## GaAg₂BSSe₃ in P1
r²SCAN results
static dielectric constant: 10

## TaCrSrBaO₆ in F-43m
HSE results
remark: not the ground state
lowest optical phonon at the zone centre (negative if imaginary): 86.79 cm⁻¹

## InScY₂N₄ in P4mm
r²SCAN results
calculated band gap: 0.9 eV

## HfTiCN in Pmm2
GGA-PBEsol results
lowest optical phonon at the zone centre (negative if imaginary): -57.12 cm⁻¹

## caesium lead bromide in R-3c, (0001) in-plane biaxial strain of -3%
MACE-MPA-0+D3(BJ) (machine-learned potential) results
remark: without LO-TO splitting
highest zone-center phonon frequency: 163 cm-1

## Cd₄BeMgSe₂Te₄ in C2, -1% [010] uniaxial strain
GGA-PBEsol results
remark: doubtful
mean electronic relative permittivity: 7.901
long-wavelength refractive index (mean over directions): 2.811

## PbSn₂Si in P-6m2, -1% [0001] uniaxial strain
GGA-PBEsol results
volume: 32 Å³/atom

## HgPt₂Fe in P4/mmm
SOGGA results
density of states within about 0.2 eV of the Fermi level: 0.590 states/eV per atom
mean Fermi velocity: 5.096 10⁵ m/s
spin polarisation near the Fermi level: -46.55 %
largest spin moment on one atom: 2.982 μB

## Al₃Ga₂Zr in P-4m2
r²SCAN+SOC results
volume: 18 Å³/atom

## IrRuMnNb in F-43m, (111) in-plane biaxial strain of +1%
DFT-LDA results
density of states within about 0.2 eV of the Fermi level: 0.441 states/eV per atom
mean Fermi velocity: 3.907 10⁵ m/s
spin polarisation near the Fermi level: 28.84 %
largest spin moment on one atom: 3.573 μB

## Ba₃Sb₂O₈ in R-3m, (0001) in-plane biaxial strain of -1.2%
GGA-PBEsol results
calculated band gap: 2.9 eV

## CuAu-ordered CuInS2 in P-4m2
GGA-PBEsol results
bulk modulus: 76 GPa
measured: CuInS2 (chalcopyrite, I-42d): bulk modulus 71.1 GPa

## CdRb₂GeS₄ in I-4
SCAN results
volume: 28 Å³/atom

## MgNaKSiS₄ in I222
r²SCAN+D3(BJ)-ATM results
formation energy: -1.4 eV/atom

## Fe₃Mn in Pm-3m
revTPSS results
net magnetic moment: 2.7 μB/atom

## AlAuSe₂ in P4₂/m, constrained to the AgAlSe₂ lattice
GW (G0W0@r²SCAN) results
calculated smallest direct gap: 4.552 eV

## Pt₂LaSi in R-3m
PET-OMAD-S (machine-learned potential) results
lowest optical phonon at the zone centre (negative if imaginary): 72.55 cm⁻¹

## AlGa₂Sc₂As₅ in I-4m2
HSE results
volume: 25 Å³/atom

## ZrCoNiSi2 in I-4m2
PET-OMat-S (machine-learned potential) results
remark: without LO-TO splitting
highest zone-center phonon frequency: 483 cm-1

## Zn₂Pt₄YCa in P-6m2
GGA-PBEsol results
volume: 18 Å³/atom

## TiAg₂BaF₈ in P2/m, (100) in-plane biaxial strain of -1.5%
B3PW91 results
calculated band gap: 3.7 eV

## InAlAsSb in R3m
GGA-PBEsol results
remark: without LO-TO splitting
highest zone-center phonon frequency: 344 cm-1

## Nb₂Ge in P4/nmm
HSE12s results
density of states within about 0.2 eV of the Fermi level: 0.418 states/eV per atom

## Ga₂Mo₂LaC in P4/mmm, constrained to the LaMo₂Si₂C lattice
GGA-PBEsol results
lowest optical phonon at the zone centre (negative if imaginary): 136.6 cm⁻¹

## MgTaIr2 in I4/mmm
PET-OMat-S (machine-learned potential) results
remark: without LO-TO splitting
highest zone-center phonon frequency: 330 cm-1

## 2H delafossite silver aluminium oxide
GGA-PBEsol results
formation energy: -2.1 eV/atom

## Zn₃MnO₄ in P-43m
PET-OMat-S (machine-learned potential) results
shear modulus (Hill average): 36.41 GPa
Young's modulus (Hill average): 99.23 GPa
highest zone-centre vibration of the computed cell: 495.3 cm⁻¹
energy of mixing from ZnO and MnO in the F-43m structure: -5.000 meV/atom
Poisson's ratio (Hill average): 0.363
longitudinal speed of sound in a polycrystal: 5.749 km/s

## Sn₂GeSi in Pmm2, -0.75% [010] uniaxial strain
SevenNet-0 (machine-learned potential) results
remark: doubtful: it relaxed to a cell whose proportions differ from the given one's by over 8%
volume: 28 Å³/atom

## Al₃NPAs in Imm2, (001) in-plane biaxial strain of -1%
revTPSS results
volume: 17 Å³/atom

## copper trifluoride in R-3c, (10-10) in-plane biaxial strain of +1.2%
WC results
volume: 11 Å³/atom

## CuHg2AlTe4 in I-42m
HLE17 results
hole mass (harmonic mean over directions): 0.168 m_e

## diarsenic pentasulfide in Fdd2
SCAN+rVV10 results
volume: 27 Å³/atom